When diffusion of Ga-site Hf via Ga vacancies in ZB GaAs (path: the lowest for long-range travel, charge -2) is calculated with DFT (r2SCAN) (remark: a rival form or path lies close; this method missed its lab check), the migration barrier at a hydrostatic volume change of -1.5% is 1.940 eV, the migration barrier at a hydrostatic volume change of +1.5% is 1.914 eV, the migration barrier at -2% biaxial strain in the (001) plane in the most favourable orientation is 1.854 eV, the migration barrier at +2% biaxial strain in the (001) plane in the most favourable orientation is 1.802 eV, the migration barrier at -1% strain under uniaxial stress along [110] in the most favourable orientation is 1.900 eV and the migration barrier at +1% strain under uniaxial stress along [110] in the most favourable orientation is 1.896 eV.

When diffusion of interstitial Pd in theta-Al$_2$O$_3$ (path: the lowest for long-range travel along one line, charge +2) is calculated with DFT (r2SCAN) (remark: a rival form or path lies close; a doubtful electronic state; not checked against measurements), the migration barrier at a hydrostatic volume change of -1.5% is 1.106 eV, the migration barrier at a hydrostatic volume change of +1.5% is 0.952 eV, the migration barrier at -1% strain under uniaxial stress along [100] is 1.122 eV and the migration barrier at +1% strain under uniaxial stress along [100] is 0.944 eV.

When diffusion of interstitial Cl in cubic Y$_2$O$_3$ [Ia$\bar{3}$, no. 206] (path: the lowest for long-range travel, charge +1) is calculated with DFT (r2SCAN) (remark: a rival form or path lies close; not checked against measurements), the migration barrier at a hydrostatic volume change of -1.5% is 1.520 eV, the migration barrier at a hydrostatic volume change of +1.5% is 1.569 eV, the migration barrier at -2% biaxial strain in the (001) plane in the most favourable orientation is 1.545 eV, the migration barrier at +2% biaxial strain in the (001) plane in the most favourable orientation is 1.594 eV, the migration barrier at -1% strain under uniaxial stress along [110] in the most favourable orientation is 1.518 eV and the migration barrier at +1% strain under uniaxial stress along [110] in the most favourable orientation is 1.546 eV.

When diffusion of interstitial Sb in zinc-blende BAs (path: the lowest for long-range travel, charge +1) is calculated with DFT (r2SCAN) (remark: not checked against measurements), the migration barrier at a hydrostatic volume change of -1.5% is 3.206 eV, the migration barrier at a hydrostatic volume change of +1.5% is 3.281 eV, the migration barrier at -2% biaxial strain in the (001) plane in the most favourable orientation is 3.416 eV, the migration barrier at -1% strain under uniaxial stress along [110] in the most favourable orientation is 3.240 eV and the migration barrier at +1% strain under uniaxial stress along [110] in the most favourable orientation is 3.198 eV.